Computed values

TaNbCAs (P3̄m1, No. 164), Ge_As center, sublattice concentration 1/8 | GGA-PBEsol | near-Fermi-level density of states (DOS, window half-width ≈ 0.4 eV) 0.331 states/eV per atom